DFT results

According to hybrid DFT (HSE06), the (11-20) face of rhombohedral ScInO3 (R3m) (thickness t = 5.1 Å) has a calculated bandgap energy of 3.4 eV.

At the DFT (r2SCAN) level, a (110) film of ZrAu2 (about 10 Å thick, with Ag for the outermost Au) shows a calculated bandgap energy of 0.0 eV.